DFT-r2SCAN predicts that a Na interstitial (Naᵢ) in α-quartz SiO₂ has a metastable (+1/0) CTL above the VBM of 6.42 eV.
r2SCAN with HSE06 band edges predicts that a H interstitial (Hᵢ) in Sr₂BN₂F (space group Pnma) (at the chemical potential limit most favorable to the defect) has a formation energy (charge +1, Fermi level at VBM) of -0.64 eV, a formation energy (charge 0, Fermi level at VBM) of 2.19 eV and a formation energy (charge -1, Fermi level at VBM) of 3.74 eV.